Calculated properties

When positive (interstitial-type) Frank partial with an La interstitial in cubic Si in Fd$\bar{3}$m (Burgers vector 1/3⟨111⟩, line along ⟨110⟩, fault plane (111), core structure: 5/7 ring, with every atom fourfold, one defect per 15.4 Å of line) is calculated with HSE06 on r2SCAN geometries (remark: the same calculation in r2SCAN missed its lab check), the binding energy to the dislocation (positive = attractive) at a Fermi level 0.19 eV above the VBM is 3.64 eV and the binding energy to the dislocation (positive = attractive) at a Fermi level 0.8 eV above the VBM is 3.59 eV.